DFT results

* LaAg<sub>2</sub>InO<sub>4</sub> in P-3m1: HSE06 computed minimum direct band gap 2.695 eV
* InAl<sub>3</sub>N<sub>3</sub>As in R3m: SCAN+rVV10 DOS near E<sub>F</sub> (about ±0.2 eV) 0.130 states/eV per atom
* Sn<sub>2</sub>O<sub>3</sub> in C2/m: MACE-MPA-0+D3(BJ) (machine-learned potential) lowest optical-branch frequency at the BZ center (negative for an imaginary mode) 64.24 1/cm
* Li<sub>2</sub>Ag<sub>2</sub>SeTe in P-6m2: PET-OMAD-S (machine-learned potential) lowest optical-branch frequency at the BZ center (negative for an imaginary mode) -75.16 1/cm